Simulation summary

Be + Se system (two neutral atoms in free space), lowest electronic state found, classical scattering, repulsive part of the potential, vs. center-of-mass energy
functional: scalar-relativistic LDA
remark: not checked against measurements
σm at 100 eV: 2.01 Å²
σm at 300 eV: 1.05 Å²
σm at 1000 eV: 0.455 Å²
σm at 3000 eV: 0.174 Å²

hafnon (hafnium silicate), V_Si, spin magnetic moments of 2 and 1 μB in charge states -2 and -3, respectively
functional: r²SCAN
remark: one charge is never the lowest (negative U); the spin is unsure; the carrier changes its orbital on the way; the carrier moves to other atoms on the way, and a lower barrier may exist; such barriers missed their lab check, and real ones can be far lower
Marcus barrier height for electron trapping at the defect with charge -2: 2.13 eV

melt-quenched amorphous InGaZnO4 (quench rate 270 K/ps), O atom (bonded to 1 In, 1 Ga and 2 Zn at 1.90 to 2.18 Å), no defects, quench #4
functional: r2SCAN with semicore states
remark: such values missed their lab check; a learned potential made the glass
¹⁷O quadrupole coupling C_Q (eQV_zz/h): -3.42 MHz

the reaction TiCpCl* → TiCl* + (Cp)* on Si-terminated C54-TiSi2(111) precovered with 8.8 Si per nm², 1.36 nm² cell
functional: RPBE//rev-vdW-DF2
remark: this method puts whole depositions too far uphill
reaction energy at infinite separation of the adsorbed species: 0.98 eV

the reaction CH4* → CH3* + H* on Ir(111)
functional: harmonic transition-state theory on optB88-vdW//rev-vdW-DF2
remark: the same calculation in rev-vdW-DF2 missed its lab check on barriers
200 °C forward rate constant, log10(k/s⁻¹): 4.6
300 °C forward rate constant, log10(k/s⁻¹): 5.6
400 °C forward rate constant, log10(k/s⁻¹): 6.4
300 °C reverse rate constant per site at unit coverages, log10(k/s⁻¹): 6.3
log10 of the reactive sticking probability at 300 °C: -5.5

NEt3 adsorbed on Mo(110), with half a layer of O in threefold hollows (2×1), adsorbed as the whole molecule, 0.89 per square nanometre
functional: r2SCAN+rVV10
length of the shortest adsorbate-to-surface H-Mo bond: 2.52 angstrom
largest C-N bond length change upon adsorption: 0.023 angstrom
largest C-H bond length change upon adsorption: -0.013 angstrom

gas-phase reaction RuF3 + H2 → RuHF2 + HF
functional: r2SCAN-D4//PBE0-D3(BJ)
remark: not checked against measurements
reaction enthalpy at 298 K: -33.2 kJ/mol

Al2O3 on GaN(0001), O atom (bonded to 1 H at 0.97 Å and 2 Al at 1.85 to 2.05 Å; bonded to the added H; 3.9 Å into the amorphous Al2O3 from the interface at the N face (000-1) of GaN) at interstitial H (charge +1; 3.5 Å into the amorphous Al2O3 from the interface at the N face (000-1) of GaN) in a stack
functional: r2SCAN ΔSCF on HSE06 geometries
remark: atoms' shifts narrowly missed their lab check; one small model of the interface; the glass has partly ordered; includes a wider rearrangement of the stack
ΔEB(O 1s) relative to the same atom in the defect-free system: 1.74 eV

diamond cubic silicon (Fd-3m), Al_i, in the most stable geometry along its diffusion pathway
functional: r²SCAN
remark: a rival form or path lies close; this method missed its lab check
principal value of the isotropic elastic dipole tensor, P, for q = +1 and EF = E_VBM (positive = expansive): 7.2 eV

gas-phase dissociative electron attachment e⁻ + THF → C4H7O (SMILES [CH]1CCCO1) + H⁻, parent molecule: tetrahydrofuran
functional: ωB97M-V//ωB97X-D3(BJ)
remark: not checked against measurements
reaction threshold energy from thermochemistry at 0 K: 3.15 eV

substitutional Ni on Al sites at the Σ3 (112)[1-10] STGB in CsCl-structured NiAl, number of solute atoms per unit GB area = 1.24 nm⁻²
functional: PBEsol + Landauer transport
remark: the same calculation in r2SCAN missed its lab check on pure metals' clean boundaries; may not be converged
change in specific resistance relative to the clean grain boundary: 0.060 fΩ m²
area-specific resistance: 0.340 fΩ m²
mean electron reflection probability: 26.4 %
Landauer G/A: 0.7742 ×10¹⁵ S/m²

indium gallium oxide (amorphous, 1 In per 2 Ga), In atom (bonded to 5 O at 2.08 to 2.25 Å), no defects, quench #2
functional: HSE06 on r2SCAN geometries
remark: such values missed their lab check, which had only other elements; a learned potential made the glass
quadrupole coupling constant C_Q of ¹¹⁵In: -269 MHz

gas-phase reaction SnH2Me2 → SnHMe2 + H
functional: a collision-limit estimate on ωB97M-V//PBE0-D3(BJ)
remark: not checked against measurements
upper-limit estimate of log10(k∞ / s⁻¹) at T = 200 °C: -18.2
upper-limit estimate of log10(k∞ / s⁻¹) at T = 300 °C: -12.1
upper-limit estimate of log10(k∞ / s⁻¹) at T = 400 °C: -7.8

hafnium monosilicide (Pnma), off-center O on Si's site
functional: r²SCAN
relaxation volume V_rel calculated with a supercell of 192 lattice sites: -2.7 Å³
nearest defect atom–Hf distance: 2.01 angstrom
off-centre displacement of the O defect atom from its site: 0.88 angstrom
net atomic charge of the O defect atom from Bader analysis: -1.38 e

reaction SiFBrI(g) + e⁻ → SiFBr⁺(g) + I(g) + 2e⁻
functional: r2SCAN-D4//ωB97X-D3(BJ)
remark: not checked against measurements
reaction threshold energy from thermochemistry at 0 K: 11.24 eV

an N vacancy in a stack of monoclinic HfO2(010) between TiN(001) electrodes with 3.7 more O per nm², in the electrode's outer plane at interface 1, at a site bonded to 5 Ti, 9.4×10¹³ per cm²
functional: r²SCAN
remark: one site in one model
shortest cross-vacancy Ti-Ti distance: 3.05 angstrom

splitting of RuH2(PF3)3* into RuH2(PF3)2* and PF3* on the RuAl(100) surface with aluminum as the outermost layer
functional: harmonic transition-state theory on r2SCAN+rVV10//rev-vdW-DF2
remark: the same calculation in rev-vdW-DF2 missed its lab check on barriers; an adsorbate has partly split
300 °C reverse rate constant per site at unit coverages, log10(k/s⁻¹): -11.0

gas-phase reaction W((CH3)3CN)2(N(CH3)2)2 → W(CH3C(CH3)N)((CH3)3CN)(N(CH3)2)2 + CH3
functional: a collision-limit estimate on ωB97M-V//PBE0-D3(BJ) with Lindemann falloff
remark: not checked against measurements
log10(k_max / s⁻¹) at 300 °C in 100 Pa N2, with k_max an upper bound on the rate constant: -6.7

the gas-phase dissociative electron attachment e⁻ + SiMe3(SH) → SiMe2(SH) + CH3⁻
functional: ωB97M-V//ωB97X-D3(BJ)
remark: not checked against measurements
reaction threshold energy from thermochemistry at 0 K: 3.90 eV

acetylacetone (enol) adsorbed on bare monoclinic HfO2(-111), coverage 0.76 per nm², intact
functional: HSE06-D3//r2SCAN+rVV10
remark: at best metastable, as a reacted form is lower in r2SCAN+rVV10
adsorption energy (negative if bound): -2.23 eV

sapphire (aluminum oxide), N_O–H_i center, most stable configuration of each charge state
functional: HSEsol
remark: not checked against measurements
charge-state +1 relaxation volume, Fermi level pinned to the valence band edge: 4.5 Å³
V_rel (q = +1, EF = CBM): 12.5 Å³

SiOCH model surface of methylated a-SiO2 (2.8 Si-CH3/nm², 1.4 OH/nm²), reaction WF6 → WF5* + F* (opening one of the surface's Si-O bonds), 1.45 nm² supercell
functional: optB88-vdW//r2SCAN+rVV10
remark: not checked against measurements; one patch of a glass that a learned potential made; the slab may have a lower form
reaction energy from the separated reactants to the adsorbed products: 0.07 eV

third transition state in the aqueous cleavage of the Si-N bond of Si(OSiH3)(NH2)2-NHSiH3 (a cluster model of silicon oxynitride) by HF with H3O⁺, 3 further explicit waters, etchant at 1 mol/L, its parts already together, associative path; at this point: Si-O forms
functional: B3LYP-D4/C-PCM
length of the Si–N bond to the leaving group: 1.713 angstrom
magnitude of the imaginary wavenumber: 60 cm^-1
incipient Si–O bond length: 3.182 angstrom
entering group–reaction centre–leaving group angle: 178 degrees

short-circuited TaN(111)/Hf0.5Zr0.5O2(001)/TaN(111) capacitor with a polar Pca2_1 film and Ta-terminated electrodes, 8 cation planes thick, ordered alloy, rock-salt TaN strained to fit the film, abrupt single-domain model, polarization counted from cubic fluorite, polarized from bottom to top, with one O vacancy in the outermost layer at the top interface, one per 79 Å², neutral cell, planes counted from the interface that the polarization points away from
functional: r2SCAN+rVV10
remark: not checked against measurements; an electrode reconstructed
mean cation Bader charge q_Bader in cation plane 1: 2.32 e
mean cation Bader charge q_Bader in cation plane 2: 2.66 e
mean cation Bader charge q_Bader in cation plane 3: 2.67 e
mean cation Bader charge q_Bader in cation plane 4: 2.67 e
mean cation Bader charge q_Bader in cation plane 5: 2.67 e
mean cation Bader charge q_Bader in cation plane 6: 2.67 e